DFT results

Calculations on MgGe2HfO5 (No. 156) with rev-vdW-DF2 yield a mean atomic volume of 15.2 Å³ per atom.

With SCAN, we obtain for rock-salt HfN (Fm-3m) (-3% biaxial strain in the (001) plane) a density of states N(E) averaged over approximately E_F ± 0.2 eV of 0.275 states/eV per atom, a ⟨v_F⟩ of 11.55 10⁵ m/s, a strain energy per atom of 49.35 meV per atom and an average of the two in-plane principal stresses (tension taken as positive) of -25.39 GPa.